DFT results

Task: estimate the r2SCAN result for the (0 1 1) face of orthorhombic gallium vanadium oxide (Ga₂VO₄) in Imma, #74.
Answer: surface energy σ 0.82 J/m²

Q: What does r²SCAN+rVV10 give for the (0 1 0) face of monoclinic tantalum sulfide (TaS₅) in P2₁/m, #11?
A: The surface energy σ is 0.31 J/m².

Q: What does LDA give for the tetragonal Ta-Mo compound Ta₅Mo(1 0 2) surface in P4/mmm, #123?
A: The surface energy σ is 2.98 J/m².

Task: estimate the r2SCAN result for the monoclinic cadmium metagermanate(1 1 1̄) surface in C2/c, #15.
Answer: surface energy σ 0.87 J/m²

Q: What does r2SCAN give for the hexagonal Sc-Ni-Ru compound Sc₂Ni₃Ru(0001) surface in P6₃/mmc, #194?
A: The surface energy σ is 2.11 J/m².

Q: What does r2SCAN give for the (114) surface of Mn5Ga2Si in I4/mmm?
A: The surface energy σ is 1.40 J/m².

Task: estimate the r2SCAN result for the cubic Np-Ni-Pt compound NpNi₄Pt(1 0 0) surface in F4̄3m, #216.
Answer: surface energy σ 2.00 J/m²

Task: estimate the r2SCAN result for the orthorhombic La-Cu-Sn compound LaCu₅Sn(2 0 1) surface in Pnma, #62.
Answer: surface energy σ 1.31 J/m²

Q: What does r²SCAN+rVV10 give for the (100) surface of TiTe5 in P2/m?
A: The surface energy σ is 0.17 J/m².

Task: estimate the r2SCAN result for the C49 titanium disilicide(1 3 1) surface in Cmcm, #63.
Answer: surface energy σ 1.64 J/m²

Task: estimate the r²SCAN+U+rVV10 result for the (1 1 1) face of monoclinic strontium vanadium oxide (Sr₂V₃O₉) in Cc, #9 (remark: may be polar).
Answer: surface energy σ 0.89 J/m²

Task: estimate the r2SCAN result for the cubic Ca-Y-Al compound CaYAl₄(2 1 1) surface in F4̄3m, #216.
Answer: surface energy σ 1.15 J/m²

Task: estimate the r²SCAN+rVV10 result for the cubic ordered In₀.₇₅Al₀.₂₅As(1 1 0) surface in P4̄3m, #215.
Answer: surface energy σ 0.75 J/m²

Q: What does r²SCAN+rVV10 give for the (101) surface of SrAg2SiS4 in I-42m?
A: The surface energy σ is 0.61 J/m².

Task: estimate the r²SCAN+rVV10 result for the tetragonal bismuth oxytelluride(1 1 6) surface in I4/mmm, #139.
Answer: surface energy σ 0.61 J/m²

Task: estimate the r2SCAN result for the (100) surface of SrBi2Ta2O9 in I4/mmm.
Answer: surface energy σ 1.06 J/m²

Task: estimate the r²SCAN+U+rVV10 result for the (101̄0) face of trigonal sodium hexachloromolybdate(III) in P3̄1c, #163.
Answer: surface energy σ 0.26 J/m²

Q: What does r2SCAN give for the (100) surface of NiFeV4O12 in C2?
A: The surface energy σ is 0.58 J/m².

Task: estimate the r²SCAN+rVV10 result for the (3 0 2) face of orthorhombic lead indium sulfide (PbIn₂S₄) in Pnma, #62.
Answer: surface energy σ 0.61 J/m²

Q: What does PBEsol give for the orthorhombic ordered TiGe₀.₅Si₁.₅(1 1 1) surface in C222₁, #20?
A: The surface energy σ is 1.92 J/m².

Q: What does r2SCAN give for the (1 0 5) face of orthorhombic barium manganese oxide (BaMn₂O₃) in Immm, #71?
A: The surface energy σ is 0.97 J/m².

Q: What does r²SCAN+rVV10 give for the (0001) face of trigonal scandium carbide (Sc₄C) in P3̄m1, #164?
A: The surface energy σ is 1.13 J/m².

Q: What does r²SCAN+U give for the (121) surface of Mg3VO4 in P2/c?
A: The surface energy σ is 1.17 J/m².

Q: What does r2SCAN give for the NaCl-type scandium monosulfide(2 1 0) surface?
A: The surface energy σ is 0.86 J/m².

Task: estimate the r2SCAN result for the rhombohedral Ti₃ON(112̄6) surface in R3c, #161.
Answer: surface energy σ 2.20 J/m²

Q: What does r2SCAN give for the monoclinic Li-Mg-Ag compound Li₃MgAg₆(0 1 0) surface in P2₁/m, #11?
A: The surface energy σ is 0.80 J/m².

Q: What does r2SCAN give for the tetragonal Ti-Ni-Al compound Ti₄NiAl₁₁(1 1 4) surface in P4mm, #99?
A: The surface energy σ is 1.49 J/m².

Task: estimate the r²SCAN+D4 result for the (11-20) surface of GeSb2Se4 in R3m.
Answer: surface energy σ 0.43 J/m²

Task: estimate the r2SCAN result for the tetragonal ordered CdTe₀.₅Se₀.₅(1 1 2) surface in P4̄m2, #115.
Answer: surface energy σ 0.29 J/m²

Task: estimate the r2SCAN result for the (0 0 1) face of monoclinic magnesium aluminum oxide (MgAl₆O₁₀) in Cm, #8.
Answer: surface energy σ 1.45 J/m²

Q: What does r2SCAN give for the (211) surface of TaMn in Pm-3m (no spin)?
A: The surface energy σ is 3.59 J/m².

Q: What does r²SCAN+rVV10 give for the monoclinic HgRbSbSe₃(0 1 1) surface in P2₁/c, #14?
A: The surface energy σ is 0.38 J/m².